When the reaction Hf(NMe2)4 → Hf(NMe2)3* + NMe2* (Hf(NMe2)4 = tetrakis(dimethylamido)hafnium) at a full inhibitor layer of pivalic acid (bound by tBuCOOH → C5H9O2* + ½ H2; 3.8 per nm²), less one molecule per cell, on clean (0001) surface of ruthenium (A = 1.57 nm², P = 10 Pa) is calculated with transition-state theory on r2SCAN+rVV10 (remark: not checked against measurements; from a constrained structure, not a true saddle; the final products' energy is unknown; the inhibitors move aside, over an unknown barrier; with estimated vibrations), the base-10 logarithm of the per-site net rate in s⁻¹ at 150 °C, assuming no competing reactions is -32.6, the base-10 logarithm of the per-site net rate in s⁻¹ at 250 °C, assuming no competing reactions is -27.6 and the base-10 logarithm of the per-site net rate in s⁻¹ at 350 °C, assuming no competing reactions is -24.2.
When a pair of neutral Li and Al atoms in vacuum (lowest state found, E_int/Vnn, with Vnn the nuclear repulsion energy) is calculated with scalar-relativistic r2SCAN (remark: not checked against measurements), the screening function of the repulsive pair potential at 0.6 Å is 0.0946, the screening function of the repulsive pair potential at 0.7 Å is 0.0671, the screening function of the repulsive pair potential at 0.8 Å is 0.0486, the screening function of the repulsive pair potential at 0.9 Å is 0.0363, the screening function of the repulsive pair potential at 1 Å is 0.0280 and the screening function of the repulsive pair potential at 1.1 Å is 0.0221.
When an excess oxygen atom in a-Al60Ti40 (in one cell, at the most stable site, with nearby atoms Ti 1.95, Ti 1.95, Ti 1.98, Ti 2.16, Ti 2.19 Å away, without zero-point energy) is calculated with RPBE on rescaled r2SCAN geometries (remark: not checked against measurements; a learned potential made the glass), the solution energy per atom at the most stable site relative to triplet O2 gas is -4.13 eV.
We ran PBEsol on HSE06 geometries on a Cu_Si center in diamond cubic elemental silicon (Fd-3m) (charge +1, spin 1, about C3v symmetry, nucleus: Si with 3 Si at 2.34 to 2.38 Å and 1 Cu at 2.35 Å, 2.35 Å from the atom with the most spin, mean of 3 alike) (remark: the ground state is unsure) and found that its Voronoi atomic spin population ρ is 0.180 electrons.
When the dissociation of adsorbed ZnCl into adsorbed Zn and Cl on Ir(111) is calculated with harmonic transition-state theory on rev-vdW-DF2 (remark: this method missed its lab check on barriers), the lg(k_fwd/s⁻¹) at 200 °C is 7.0, the lg(k_fwd/s⁻¹) at 300 °C is 7.9, the lg(k_fwd/s⁻¹) at 400 °C is 8.5 and the common logarithm of the rate constant of the back reaction in s⁻¹ per site, at 300 °C and unit coverages is 10.4.
When gaseous Fe(CO)3(NMe3) (name: tricarbonyl(trimethylamine)iron) is calculated with ωB97M-V//ωB97X-D3(BJ) (remark: not checked against measurements), the IE_v is 6.66 eV.
When a pair of neutral H and Cs atoms in vacuum (lowest-energy electronic state found) is calculated with scalar-relativistic r2SCAN, the highest occupied molecular orbital energy at a separation of 0.25 Å is -2.60 eV, the highest occupied molecular orbital energy at a separation of 0.3 Å is -2.37 eV, the highest occupied molecular orbital energy at a separation of 0.35 Å is -2.37 eV, the highest occupied molecular orbital energy at a separation of 0.4 Å is -2.23 eV, the highest occupied molecular orbital energy at a separation of 0.45 Å is -2.83 eV and the highest occupied molecular orbital energy at a separation of 0.5 Å is -2.96 eV.
When Si2Cl6 on clean β-Ga2O3(010) (0.73 intact molecules per nm²) is calculated with HSE06-D3//r2SCAN+rVV10 (remark: not checked against measurements; partly dissociated, with a bond stretched by over 18%; the surface is metastable, as it has a lower form; at best metastable, as a reacted form is lower in r2SCAN+rVV10), the energy of adsorption, negative when adsorption is favorable is -3.25 eV.
We ran r2SCAN on HSE06 geometries on the C_N–O_i complex in beta-trisilicon tetranitride (charge 0, spin 1/2, on the N site with 3 Si at a mean 1.74 Å, about Cs symmetry, nucleus: Si with 4 N at 1.73 to 1.74 Å, 4.81 Å from the atom with the most spin, mean of 2 alike) (remark: the isotropic part lacks core polarization) and found that its ²⁹Si isotropic hyperfine coupling constant is -5.73 MHz and its silicon-29 dipolar hyperfine coupling constant (A∥ − A_iso)/2 is -0.66 MHz.
When the F_N–Li_Ga complex in wurtzite gallium mononitride (lowest-energy configuration for each charge state) is calculated with r2SCAN (remark: not checked against measurements), the relaxation volume in charge state 0 is 3.8 Å3, the formation energy sensitivity to equibiaxial tensile strain in the (001) plane for the defect with charge 0, ∂E_form/∂ε is -81 meV/%, the minimum ∂E_form/∂ε over orientations, uniaxial tension along [100] with lateral relaxation, charge state 0 is -29 meV/% and the maximum ∂E_form/∂ε over orientations, uniaxial tension along [100] with lateral relaxation, charge state 0 is -26 meV/%.
When an isolated pair of neutral Sn and Pt atoms (lowest electronic state found) is calculated with scalar-relativistic r2SCAN, the energy separation of the two lowest-lying electronic configurations found at an internuclear distance of 1.5 Å is 0.57 eV.
We ran r2SCAN on an O_i center in corundum (aluminium oxide) (total spin moment of 1 μB in the -1 charge state and 0 μB in the -2 charge state) (remark: one charge is never the lowest (negative U)) and found that its offset ΔQ of the potential energy curve minima for charge states -1 and -2 is 3.40 amu^½ Å and its largest single-atom relaxation between charge states -1 and -2 is 0.35 angstrom.
When Sc substitutional at the Mo site of freestanding single-layer 2H-MoS2 is calculated with HSE06 (remark: may be a broken-symmetry spin state; such sites, shapes and spins missed their lab check), the N_↑ − N_↓ (q = 0) is 1 μ_B and the N_↑ − N_↓ (q = -1) is 0.0 μ_B.
When polar orthorhombic (Pca21) ZrO2 with Ce on 18.8% of the cation sites (stress-free, one quasi-random Zr26Ce6O64 cell, single domain, axis 1 the long one and 3 along the polarization as counted from fluorite) is calculated with r2SCAN+rVV10 (remark: not checked against measurements), the 33 component of the piezoelectric strain tensor d is -3.1 pm/V, the 31 component of the piezoelectric strain tensor d is -0.6 pm/V, the 32 component of the piezoelectric strain tensor d is -3.0 pm/V, the 15 component of the piezoelectric strain tensor d is -1.4 pm/V, the 24 component of the piezoelectric strain tensor d is 10.0 pm/V and the thin-film piezoelectric coefficient d33,f along c, substrate-clamped is -4.36 pm/V.
We ran HSE06 on a Ge vacancy near the SiO2/Si0.75Ge0.25(001) interface (Si0.75Ge0.25 strained to Si) (7.7 Å into Si0.75Ge0.25 from interface no. 1, site having 1 Ge and 3 Si atoms as bonding partners) (remark: one site in one model; this method missed its lab check) and found that its isotropic 29Si hyperfine parameter at the most spin-polarized atom in charge state +1 is -323.5 MHz.
When one Pd atom on free-standing graphene with a single C vacancy, at 4% biaxial tension is calculated with RPBE on r2SCAN+rVV10 geometries (remark: not checked against measurements; the saddle is unconfirmed; leaving the opening costs more), the through-sheet diffusion barrier from where the atom lands is 2.02 eV.